Computed values

Within HSE06 at r²SCAN's lattice, interstitial C in beta-Si3N4 [P63/m] (charge +3, Cs symmetry) is found to have a mean distance from C to 3 N neighbours (for the defect's C) of 1.425 Å.